- LiTi5N6 (C2/m): r2SCAN meta-GGA net magnetization 0.0 μB per atom
- ScSiTe$_3$ (R$\bar{3}$), H interstitial (H$_{i}$): the study of a defect (r2SCAN+rVV10, against HSE06's band edges) defect formation energy for a midgap Fermi level, minimized over the allowed atomic chemical potentials 1.63 eV
- CdSb$_2$ (I4$_1$22): r2SCAN+rVV10 average volume per atom 31 Å³ per atom
- Ca$_4$MgPt$_3$ (I4/mcm): r2SCAN meta-GGA elastic shear modulus 14.8 GPa, tensile modulus 41.3 GPa